Computed values

Compound; Case; Method; Remark; Electron-impact ionisation rate coefficient for Maxwellian electrons at kT = 2 eV [m³/s]; Electron-impact ionisation rate coefficient for Maxwellian electrons at kT = 3 eV [m³/s]; Electron-impact ionisation rate coefficient for Maxwellian electrons at kT = 5 eV [m³/s]; Electron-impact ionisation rate coefficient for Maxwellian electrons at kT = 10 eV [m³/s]
gaseous Si(CF3); name: (trifluoromethyl)silicon; binary-encounter-Bethe (BEB) theory on G0W0 levels//ωB97X-D3(BJ); not checked against measurements; 2.8e-16; 1.8e-15; 1e-14; 5.2e-14
gaseous Sr(C5Me5); name: (pentamethylcyclopentadienyl)strontium; binary-encounter-Bethe (BEB) theory on G0W0 levels//ωB97X-D3(BJ); not checked against measurements; 6.9e-15; 2.5e-14; 8.7e-14; 3e-13
gaseous PCl5; name: phosphorus pentachloride; binary-encounter-Bethe (BEB) theory on G0W0 levels//ωB97X-D3(BJ); not checked against measurements; 3.4e-16; 3.4e-15; 2.5e-14; 1.4e-13
gaseous ZnMe(NCO); name: (isocyanato)(methyl)zinc; binary-encounter-Bethe (BEB) theory on G0W0 levels//ωB97X-D3(BJ); not checked against measurements; 1.7e-16; 1.6e-15; 1.1e-14; 6.4e-14
gaseous TaEtCl2; name: dichloro(ethyl)tantalum; binary-encounter-Bethe (BEB) theory on G0W0 levels//ωB97X-D3(BJ); "not checked against measurements; a ground state's spin is unsure"; 8.2e-16; 5.4e-15; 3.1e-14; 1.4e-13
gaseous NbF4; name: niobium tetrafluoride; binary-encounter-Bethe (BEB) theory on G0W0 levels//ωB97X-D3(BJ); not checked against measurements; 9.2e-17; 7.8e-16; 6.2e-15; 4.1e-14
gaseous SiH2FI; name: fluoroiodosilane; binary-encounter-Bethe (BEB) theory on G0W0 levels//ωB97X-D3(BJ); not checked against measurements; 3.1e-16; 2.5e-15; 1.6e-14; 7.5e-14
gaseous Ir(O2CH)3; name: tris(formato)iridium; binary-encounter-Bethe (BEB) theory on G0W0 levels//ωB97X-D3(BJ); not checked against measurements; 4.9e-16; 3.8e-15; 2.5e-14; 1.3e-13
gaseous SiMeI3; name: triiodo(methyl)silane; binary-encounter-Bethe (BEB) theory on G0W0 levels//ωB97X-D3(BJ); not checked against measurements; 1.1e-15; 8.2e-15; 4.6e-14; 2e-13
gaseous RuClBr2; name: dibromochlororuthenium; binary-encounter-Bethe (BEB) theory on G0W0 levels//ωB97X-D3(BJ); not checked against measurements; 5.1e-16; 4.3e-15; 2.7e-14; 1.3e-13
gaseous TiF4(C2H4); name: (ethylene)tetrafluorotitanium; binary-encounter-Bethe (BEB) theory on G0W0 levels//ωB97X-D3(BJ); not checked against measurements; 8e-17; 9.9e-16; 9.2e-15; 6.4e-14
gaseous TiH(vinyl)3; name: hydridotrivinyltitanium; binary-encounter-Bethe (BEB) theory on Hartree-Fock orbitals with an ωB97M-V threshold; not checked against measurements; 6.5e-16; 4.9e-15; 2.9e-14; 1.4e-13
gaseous Fe(acac)3; name: tris(acetylacetonato)iron; binary-encounter-Bethe (BEB) theory on G0W0 levels//ωB97X-D3(BJ); not checked against measurements; 1.6e-15; 1.1e-14; 6.7e-14; 3.5e-13
gaseous CrCp(NH2); name: amido(cyclopentadienyl)chromium; binary-encounter-Bethe (BEB) theory on Hartree-Fock orbitals with an ωB97M-V threshold; not checked against measurements; 8.7e-16; 5.1e-15; 2.7e-14; 1.2e-13
gaseous InMe(NMe3); name: methyl(trimethylamine)indium; binary-encounter-Bethe (BEB) theory on G0W0 levels//ωB97X-D3(BJ); not checked against measurements; 1.6e-15; 7.9e-15; 3.7e-14; 1.6e-13
gaseous CHCl3; name: trichloromethane; binary-encounter-Bethe (BEB) theory on G0W0 levels//ωB97X-D3(BJ); not checked against measurements; 1.9e-16; 2e-15; 1.5e-14; 8.3e-14